First-principles data

DFT-r2SCAN gives Ir₃AuSn₄ (space group Pmn2₁) a ρ_calc of 12.87 g/cm^3, an energy relative to competing phases of 0 meV atom⁻¹, a cohesive energy of the solid of 4.97 eV per atom and a density of states at the Fermi level of 0.44 per eV per atom.

r2SCAN+rVV10 gives SrTm₂Se₄ (space group Pnma) a ρ_calc of 6.62 g/cm^3 and an energy relative to competing phases of -36 meV atom⁻¹.

DFT-r2SCAN predicts that CoPd (space group P4/nmm) has a ρ_calc of 10.60 g/cm^3, an energy relative to competing phases of 32 meV atom⁻¹, a cohesive energy of the solid of 4.40 eV per atom and a density of states at the Fermi level of 0.73 per eV per atom.

DFT-r2SCAN predicts that BaLaCuH₄O (space group Ama2) has a ρ_calc of 5.05 g/cm^3, an energy relative to competing phases of 69 meV atom⁻¹ and a cohesive energy of the solid of 3.86 eV per atom.

DFT-r2SCAN gives Ag₃CdAl₂ (space group P6̄m2) a ρ_calc of 7.90 g/cm^3, a cohesive energy of the solid of 2.85 eV per atom and a density of states at the Fermi level of 0.225 per eV per atom.

DFT-r2SCAN gives RbCuPtS3 (space group P-31m) a ρ_calc of 5.52 g/cm^3, an energy relative to competing phases of 31 meV atom⁻¹ and a cohesive energy of the solid of 3.88 eV per atom.

r2SCAN+rVV10 gives PaTaO₄F₂ (space group Pnma) a ρ_calc of 6.14 g/cm^3 and a cohesive energy of the solid of 7.11 eV per atom.

DFT-r2SCAN predicts that Rb₂CdSiTe₄ (space group I4̄2m) has a ρ_calc of 4.75 g/cm^3, an energy relative to competing phases of -7 meV atom⁻¹ and a cohesive energy of the solid of 2.80 eV per atom.

DFT-PBEsol predicts that Ca₆NiGe₅ (space group P2₁/m) has a ρ_calc of 3.84 g/cm^3, an energy relative to competing phases of 49 meV atom⁻¹ and a density of states at the Fermi level of 0.50 per eV per atom.

DFT-r2SCAN predicts that TlCuZrS3 (space group Cmcm) has a ρ_calc of 5.81 g/cm^3, an energy relative to competing phases of -29 meV atom⁻¹ and a cohesive energy of the solid of 4.60 eV per atom.

DFT-PBEsol gives HgRhO2 (space group R-3m) a ρ_calc of 9.84 g/cm^3, an energy relative to competing phases of 56 meV atom⁻¹ and a density of states at the Fermi level of 0.53 per eV per atom.

DFT-r2SCAN predicts that La₂Co₉Si (space group Immm) has a ρ_calc of 7.85 g/cm^3, an energy relative to competing phases of 120 meV atom⁻¹, a cohesive energy of the solid of 4.64 eV per atom and a density of states at the Fermi level of 0.90 per eV per atom.